At the scalar-relativistic r²SCAN level, an isolated Sc⁰–Co⁰ atom pair (lowest-energy state found, with respect to the isolated atoms) (remark: not checked against measurements; r2SCAN's free Co atom has a configuration that isn't the lowest in CCSD(T)) shows an interatomic potential energy U(r) at r = 1.4 Å of 1.302 eV, an interatomic potential energy U(r) at r = 1.5 Å of -1.220 eV and an interatomic potential energy U(r) at r = 1.6 Å of -2.419 eV. According to scalar-relativistic Hartree-Fock, an isolated Pd⁰–Cs⁰ atom pair (lowest-energy state found, with respect to the isolated atoms) (remark: not checked against measurements) has an interatomic potential energy U(r) at r = 0.35 Å of 9273.5 eV, an interatomic potential energy U(r) at r = 0.4 Å of 6446.3 eV, an interatomic potential energy U(r) at r = 0.45 Å of 4673.8 eV, an interatomic potential energy U(r) at r = 0.5 Å of 3470.7 eV, an interatomic potential energy U(r) at r = 0.6 Å of 1968.7 eV and an interatomic potential energy U(r) at r = 0.7 Å of 1147.1 eV. At the HSE06 (partly with r²SCAN force constants) + T-matrix and Boltzmann transport level, an erbium substitutional on indium in zinc indium gallium oxide (ZnInGaO₄) (R3m) (ordered structural model, uncharged defect, orientation-averaged) (remark: the same calculation in r2SCAN missed its lab check; the real, disordered material conducts heat much less well) shows a defect density required to reduce the lattice thermal conductivity by 10% at 300 K of 8.5e+19 per cm³. At the BEEF-vdW + harmonic transition-state theory on rescaled rev-vdW-DF2 geometries and vibrations level, outward nitrogen transport at the (0001)-oriented ruthenium surface (3 N adatoms per cell (5.2 nm⁻²), the most weakly bound one resurfacing from its preferred site at most 2.15 Å deep to its preferred surface site while the rest remain adsorbed) (remark: not checked against measurements) shows a base-10 logarithm of the rate constant in s⁻¹ at 200 °C of 3.9, a base-10 logarithm of the rate constant in s⁻¹ at 300 °C of 5.5 and a base-10 logarithm of the rate constant in s⁻¹ at 400 °C of 6.7. According to LDA on r²SCAN+rVV10 geometries, the 180° DW on (010) in o-HfO₂ (Pca21) (with the tetragonal pattern reversed and the polar layers shifted by half a cell, at -2% biaxial strain across the polar axis) (remark: not checked against measurements) has a γ_DW of 369.5 mJ/m² and an E_b for whole-wall migration by one step, oxygen staying within its cation tetrahedron of 285.6 mJ/m². At the r²SCAN+rVV10 level, Al in place of Zr at the 180° domain wall on (010) in polar orthorhombic (Pca21) ZrO2 (with the tetragonal pattern kept and the polar layers in register, charge -1, defect at (0, 0, 0) of the non-polar parent's cell, one defect per 54 Å² of wall, wall moving with oxygen staying in its cation tetrahedron) (remark: not checked against measurements; the wall slides freely from some places; uncorrected for its images' field, which can attract the wall) shows an energy barrier for the domain wall to step through the defect in the easier direction of 0.115 eV, a domain-wall step barrier through the defect, harder direction of 0.249 eV, a highest overall energy barrier for domain-wall motion past the defect in the easier direction of 0.527 eV and an overall energy barrier for the domain wall to pass the defect, harder direction of 0.527 eV. According to GGA-PBEsol, a phosphorus substitutional on beryllium in wurtzite BeO (P6₃mc) (charge state +3) (remark: from a small supercell, whose images affect the defect strongly; the force constants are rough) has a smallest eigenvalue of the on-site force-constant matrix of P of 55.9 eV/Å², an on-site force constant of P along the intermediate principal axis of 60.7 eV/Å² and an on-site force constant of P along the stiffest direction of 60.7 eV/Å². According to r²SCAN ΔSCF, an O atom (neighbours Ga at 1.84 Å (which has 5 O), Ga at 1.85 Å (4 O), Zn at 2.16 Å (5 O), Zn at 2.44 Å (5 O)) in amorphous phase of In-Ga-Zn-O with 1:2:1 cation stoichiometry (quenched, defect-free, sample ID 1) (remark: not checked against measurements; a learned potential made the glass) has an E_B(O 1s) − ⟨E_B(O 1s, defect-free film)⟩ of -0.11 eV. At the HSE level, a boron substitutional on germanium complexed with the hydrogen interstitial in zinc blende SiGe (F4̄3m) (an ordered alloy, charge -1, spin 1/2, about C3v symmetry, nucleus: Si with 4 Ge at 2.40 Å, 8.09 Å from the atom with the most spin, mean of 3 alike) (remark: this charge is never the stable one; probably depends on the cell's size) shows a spin density integrated over the atom's Voronoi cell of 0.011 electrons, a s-orbital spin population in the atom's PAW sphere of 0.002 electrons and a l = 1 component of the spin population in the atom's PAW sphere of 0.002 electrons. At the ωB97X-D3(BJ) level, the reactant complex of the gas-phase ligand exchange Rh(C2H4)2(acac) + AlH3 → RhH(C2H4)2 + AlH2(acac) (singlet; acac: acetylacetonate) shows an Al-O internuclear distance for the bond formed in going from reactants to products of 3.21 angstrom and an Al-O MBO (bond formed on reaction) of 0.00. At the r²SCAN-D4//PBE0-D3(BJ) level, the gas-phase reaction PbI3 → PbI2 + I shows a reaction enthalpy for bond cleavage at 298 K of 74.7 kJ mol⁻¹. At the ωB97M-V//ωB97X-D3(BJ) level, the gas-phase dissociative electron attachment e⁻ + AlH(NEtMe) → AlH + NEtMe⁻ (remark: not checked against measurements) shows a reaction threshold energy from thermochemistry at 0 K of 1.69 eV. At the DD-r²SCAN level, Hg on In's site in bixbyite In2O3 (Ia-3) (in its lowest form at each charge) (remark: not checked against measurements) shows a V_rel (q = 0) of 4.3 Å³. At the PBE0-D3(BJ)/SMD//B3LYP-D4 level, the reaction of the F⁻ anion with GeH(GeH₃)(SiH₃)–SiH₃ (model compound for SiGe) that cleaves the Ge–Si linkage in water (adduct-free direct pathway, 1 M etchant, 3 added explicit waters) (remark: this method missed its lab check; ωB97M-V's barriers for Ge and SiGe are far above those from measured etch rates) shows a free energy of activation ΔG_act (25 °C, max. rise from reactants or any prior minimum) of 182.0 kJ mol⁻¹ and a log10 of the reaction rate per bond in 1/s from the Eyring equation at 25 °C with 1 M etchant of -19.1. At the rev-vdW-DF2 level, splitting of chemisorbed AlH₂Cl into adsorbed AlHCl and a hydrogen adatom on Al-terminated RuAl(100) (remark: this method puts whole depositions too far uphill) shows a reaction energy with each species adsorbed separately of 0.55 eV. At the HSE level, a missing nitrogen atom in sinoite (Si₂N₂O) (charge 0, spin 1/2, about C1 symmetry, nucleus: N with 3 Si at 1.71 to 1.72 Å, 4.67 Å from the atom with the most spin) (remark: a lower, rearranged state exists; the state is in doubt) shows a l = 1 component of the spin population in the atom's PAW sphere of 0.033 electrons.